DFT results

According to DFT (r2SCAN), a (021) slab of ZnPdPt₂O₆ (space group Cmmm) has a VBM depth below vacuum of 6.21 eV.